DFT results

We ran GGA-PBE on cubic perovskite CaNbO3 and found that its bulk modulus B_0 is 180 GPa. When a two-dimensional crystal of GeSb2Te4 (GST124) is calculated with GGA-PBEsol (remark: doubtful), the E_vac − E_CBM is 4.72 eV.